Simulation summary

* clean Cu(111) vs. amorphous SiO2 with 4.1 OH/nm², initial uptake of HfCl4 after the inhibitor methanesulfonic acid (100 Pa; a layer with a one-molecule gap in each cell wherever it stays), partial pressure of the precursor: 10 Pa: transition-state theory on rev-vdW-DF2//r2SCAN+rVV10 (no better than guessing on published processes) (remark: this method missed its lab check on sticking probabilities; first steps on ideal surfaces, not a film's selectivity; one patch of a glass that a learned potential made; the slab has a lower form; this approach missed its lab check on selectivity; uptake on Cu(111) is rough; uptake on SiO2 may be too low) log10 of the relative uptake rate on Cu(111) versus SiO2 at 150 °C 3.5